DFT results

Formula	Symmetry	Functional	Result
La$_6$UO$_{12}$	R$\bar{3}$	DFT-r2SCAN	lanthanum phonon band centre 140 cm^-1; uranium phonon band centre 167 cm^-1; oxygen phonon band centre 350 cm^-1
Mg$_2$TiO$_4$	P4$_1$22	DFT-r2SCAN	magnesium phonon band centre 340 cm^-1; titanium phonon band centre 314 cm^-1; oxygen phonon band centre 458 cm^-1
Co$_3$Pt$_5$	Cmmm	DFT-r2SCAN	cobalt phonon band centre 176 cm^-1; platinum phonon band centre 125 cm^-1
K2Na3P3O10	C2/c	DFT-r2SCAN	potassium phonon band centre 130 cm^-1; sodium phonon band centre 179 cm^-1; phosphorus phonon band centre 634 cm^-1; oxygen phonon band centre 497 cm^-1
SbOF$_3$	P$\bar{1}$	r2SCAN+rVV10	antimony phonon band centre 235 cm^-1; oxygen phonon band centre 483 cm^-1; fluorine phonon band centre 330 cm^-1
Pt$_2$Se$_3$S	P$\bar{3}$m1	r2SCAN+rVV10	platinum phonon band centre 146 cm^-1; selenium phonon band centre 178 cm^-1; sulfur phonon band centre 295 cm^-1
Be2(BO3)(OH)·H2O	P1	r2SCAN+rVV10	beryllium phonon band centre 703 cm^-1; hydrogen phonon band centre 1659 cm^-1; boron phonon band centre 942 cm^-1; oxygen phonon band centre 527 cm^-1
MnRhAs	P$\bar{6}$2m	DFT-r2SCAN	manganese phonon band centre 145 cm^-1; rhodium phonon band centre 140 cm^-1; arsenic phonon band centre 188 cm^-1
LiMg(NH$_3$)$_2$(BH$_4$)$_3$	P6$_3$/m	DFT-r2SCAN	lithium phonon band centre 216 cm^-1; magnesium phonon band centre 257 cm^-1; boron phonon band centre 566 cm^-1; nitrogen phonon band centre 535 cm^-1; hydrogen phonon band centre 1440 cm^-1
MgFeGe2O6	C2/c	r2SCAN+U	magnesium phonon band centre 308 cm^-1; iron phonon band centre 212 cm^-1; germanium phonon band centre 296 cm^-1; oxygen phonon band centre 476 cm^-1
C$_4$H$_4$CdN$_{10}$	Pbcn	r2SCAN+rVV10	cadmium phonon band centre 116 cm^-1; carbon phonon band centre 964 cm^-1; nitrogen phonon band centre 709 cm^-1; hydrogen phonon band centre 1714 cm^-1
CaMgSn	Pnma	DFT-r2SCAN	calcium phonon band centre 146 cm^-1; magnesium phonon band centre 205 cm^-1; tin phonon band centre 102 cm^-1